DFT results

AlAs/GaAs(001) heterostructure with an interfacial As atom replaced by Bi, 1.56 × 10¹⁴ atoms per square centimeter; HSE06; bulk-to-interface segregation energy ΔE_seg (GaAs bulk reference) 0.00 eV; bulk-to-interface segregation energy ΔE_seg (AlAs bulk reference) -0.33 eV; impurity energy difference (AlAs bulk minus GaAs bulk) 0.33 eV; change in the band discontinuities ΔE_v and ΔE_c (AlAs minus GaAs) 0.00 eV
Sn in place of Si at the interface of NiSi2(110) on Si(110), 1.59×10¹⁴ per cm²; HSE06 (remark: an idealized interface; the same calculation in r2SCAN failed its lab check); ΔE_seg (bulk Si → interface) -0.21 eV; bulk-to-interface segregation energy ΔE_seg (NiSi₂ bulk reference) -0.74 eV; energy to move the dopant from the silicon interior to the NiSi₂ interior 0.52 eV; change in n-type Schottky barrier height (doped − undoped) -0.06 eV
TiSi(010)/Si(110) interface with Sn substituted for Si, 0.8 × 10¹⁴ atoms per square centimeter; r2SCAN (remark: the contact is strongly strained; an idealized interface; this method failed its lab check); ΔE_seg (bulk Si → interface) -0.69 eV; bulk-to-interface segregation energy ΔE_seg (TiSi bulk reference) -2.26 eV
interfacial O occupying the P site at the Au(001)/InP(001) contact, 0.72 × 10¹⁴ atoms per square centimeter; r2SCAN (remark: an idealized interface; this method failed its lab check on Si and Ge); bulk-to-interface segregation energy ΔE_seg (InP bulk reference) -0.74 eV; change in n-type Schottky barrier height (doped − undoped) -0.10 eV
Sn in place of Ge or Si at the interface of C49-TiSi2(010) on Si0.5Ge0.5(001), 1.62×10¹⁴ per cm²; r2SCAN (remark: an idealized interface; this method failed its lab check); bulk-to-interface segregation energy ΔE_seg (Si₀.₅Ge₀.₅ bulk reference) -0.34 eV; difference in dopant formation energy, interface minus bulk C49-TiSi₂ -1.40 eV; ΔE_part = E_bulk(C49-TiSi₂) − E_bulk(Si₀.₅Ge₀.₅) 1.07 eV; change in n-type Schottky barrier height (doped − undoped) 0.07 eV
Al replacing Si at the interface between C49-TiSi₂(131) and Si(111), 1.3 × 10¹⁴ atoms per square centimeter; HSE06 (remark: an idealized interface; the same calculation in r2SCAN failed its lab check); ΔE_seg (bulk Si → interface) -1.45 eV; difference in dopant formation energy, interface minus bulk C49-TiSi₂ -0.18 eV; ΔE_part = E(in C49-TiSi₂) − E(in Si) -1.27 eV; change in n-type Schottky barrier height (doped − undoped) -0.10 eV
Tl in place of Ge or Si at the interface of Si on Si0.75Ge0.25(001), 1.66×10¹⁴ per cm²; r2SCAN (remark: the alloy is an ordered stand-in); bulk-to-interface segregation energy ΔE_seg (Si₀.₇₅Ge₀.₂₅ bulk reference) -0.03 eV; ΔE_seg (bulk Si → interface) -0.13 eV; dopant energy in bulk Si relative to bulk Si₀.₇₅Ge₀.₂₅ 0.10 eV
Ga in place of Si at the interface of SiO2 on Si(111), abrupt model, 1.95×10¹⁴ per cm²; r2SCAN (remark: a nearly equal site gives another shift; an idealized interface; this method failed its lab check); ΔE_seg (bulk Si → interface) -0.22 eV
Ga substituting for Si at the type-A NiSi₂(111)/Si(111) interface, 1.95 × 10¹⁴ atoms per square centimeter; HSE06 (remark: an idealized interface; the same calculation in r2SCAN failed its lab check); ΔE_seg (bulk Si → interface) -0.92 eV; bulk-to-interface segregation energy ΔE_seg (NiSi₂ bulk reference) 0.50 eV; energy to move the dopant from the silicon interior to the NiSi₂ interior -1.42 eV; change in n-type Schottky barrier height (doped − undoped) 0.10 eV
aluminum substituted for germanium or silicon at the interface of Ge grown on Si(001), 1.69 × 10¹⁴ atoms per square centimeter; HSE06; ΔE_seg (bulk Si → interface) -0.66 eV; ΔE_seg (bulk Ge → interface) 0.10 eV; solute energy difference (germanium interior minus silicon interior) -0.77 eV
interfacial Mg occupying the Ga site at the Pd(001)/GaAs(001) contact, 1.56 × 10¹⁴ atoms per square centimeter; r2SCAN (remark: the reference site may not be converged; an idealized interface; this method failed its lab check on Si and Ge); bulk-to-interface segregation energy ΔE_seg (GaAs bulk reference) -0.51 eV
Si(111)/TiN(111) heterointerface with Ge atoms occupying Si sites, 0.65 × 10¹⁴ atoms per square centimeter; r2SCAN (remark: an idealized interface; this method failed its lab check); ΔE_seg (bulk Si → interface) -0.03 eV; change in n-type Schottky barrier height (doped − undoped) 0.00 eV